DFT (LDA) predicts that MgYNS (P4/mmm) (remark: without LO-TO splitting) has an ω_max(Γ) of 392 cm-1.
DFT (r2SCAN) predicts that Mn4Pt3Ni (#123) (fixed Mn4Co3Ni cell) (remark: without LO-TO splitting) has an ω_max(Γ) of 382 cm-1.
rVV10 predicts that BCl (#137) (under an applied pressure of 2 GPa) has a lowest zone-center optical phonon frequency (negative if imaginary) of 21.71 cm-1.
DFT (PBEsol) predicts that Lu2AlSi2 (#71) has an average DOS within approximately ±0.2 eV of the Fermi level of 0.455 states/eV per atom, a direction-averaged Drude plasma frequency of 4.369 eV and an orientationally averaged ρλ figure of merit of 15.04 10⁻¹⁶ Ω m².
DFT (PBEsol) gives Ca2YZn3 (#123) an incompressibility of 45 GPa.
DFT (r2SCAN) gives Pt3Cu (#139) a density of 18.64 g cm⁻³, a ⟨d_NN⟩ of 2.734 Å, a lattice parameter a of 3.868 Å, a unit cell dimension c of 7.729 Å and a smallest separation between any platinum atom and another atom of 2.734 Å.
DFT (PBEsol) predicts that Ti2CoAl3 (#123) has a lowest zone-center optical phonon frequency (negative if imaginary) of 146.1 cm-1.
PET-MAD-S 1.6 (machine-learned potential) predicts that Zr2GaC (#166) has a lowest zone-center optical phonon frequency (negative if imaginary) of 108.4 cm-1.
DFT (PBEsol) gives double perovskite NaLa2TaO6 (-2.4% equibiaxial strain in (010)) a total (electronic + ionic) dielectric constant of 25.0.
vdW-DF-C09 gives CdZnTe2 (#115) a ΔE_f of -0.27 eV/atom.
optB86b-vdW predicts that tetragonal palladium oxide (+3% axial strain in the [001] direction) has an elastic strain energy of 6.086 meV/atom and a uniaxial stress (tension positive) of 5.327 GPa.
DFT (r2SCAN) predicts that Mg4LaY (#216) (-1.5% equibiaxial strain in (110)) has a volume of 26.6 Å^3/atom.
DFT (PBEsol) predicts that RuCoNiAl3 (#99) (-2% equibiaxial strain in (110)) (remark: without LO-TO splitting) has an ω_max(Γ) of 420 cm-1.
DFT (LDA) predicts that MgCdSe2 (#115) (+1.5% biaxial strain parallel to (100), zero out-of-plane strain) has a calculated minimum direct energy gap of 1.179 eV.
hybrid DFT (HSE06) predicts that Nb2InC (niobium indium carbide) (#160) has an average DOS within approximately ±0.2 eV of the Fermi level of 0.353 states/eV per atom and a mean Fermi velocity ⟨v_F⟩ of 5.469 10⁵ m/s.
DD-r2SCANH+SOC gives LiSn2Br5 (#2) (fixed LiSn2Cl5 cell) a calculated minimum direct energy gap of 3.057 eV.